{"compound": "Sc7BiO4S8", "space_group": "I4mm", "method": "SevenNet-l3i5 (machine-learned potential)", "ΔEf [eV/atom]": -2.11}
{"compound": "CMo3Si", "space_group": "#63", "method": "rVV10", "remark": "doubtful: it includes the strain energy of another functional's geometry", "ΔEf [eV/atom]": -0.13}
{"compound": "C8H6Se2", "space_group": "#14", "method": "rVV10", "ΔEf [eV/atom]": 0.08}
{"compound": "Sr4Cd5La", "space_group": "P4/mmm", "method": "DFT (PBEsol)", "ΔEf [eV/atom]": -0.31}
{"compound": "CdCu8", "space_group": "#139", "method": "r2SCAN meta-GGA", "ΔEf [eV/atom]": 0.04}
{"compound": "Ba3O7Sn2", "space_group": "#65", "method": "HSE06 hybrid DFT", "ΔEf [eV/atom]": -2.31}
{"compound": "GeSe2Sn2Te", "space_group": "#42", "method": "DFT (PBEsol)", "ΔEf [eV/atom]": -0.31}
{"compound": "CrFe2Ni5", "space_group": "#139", "method": "PET-OMat-S (machine-learned potential)", "ΔEf [eV/atom]": -0.02}
{"compound": "CCoGaMo", "space_group": "#164", "method": "r2SCAN+rVV10", "ΔEf [eV/atom]": -0.05}
{"compound": "Cu2HgSSiTe3", "space_group": "#7", "method": "DFT (PBEsol)", "ΔEf [eV/atom]": -0.15}
{"compound": "AlBa2Ga", "space_group": "#160", "method": "DFT (PBEsol)", "ΔEf [eV/atom]": -0.31}
{"compound": "CoH6NaRb2", "space_group": "#164", "method": "DFT-LDA", "ΔEf [eV/atom]": -0.36}
{"compound": "Cs2I6Nb", "space_group": "#225", "method": "DFT-LDA", "remark": "doubtful: it includes the strain energy of another functional's geometry", "ΔEf [eV/atom]": -1.44}
{"compound": "Br6PdS2", "space_group": "#2", "method": "r2SCAN+D3(BJ)", "ΔEf [eV/atom]": -0.38}
{"compound": "Pd2Ni2Al", "space_group": "I4/mmm", "method": "DFT (PBEsol)", "ΔEf [eV/atom]": -0.38}
{"compound": "Ca3In2O6", "space_group": "#139", "method": "vdW-DF-cx", "remark": "doubtful: it includes the strain energy of another functional's geometry", "ΔEf [eV/atom]": -2.32}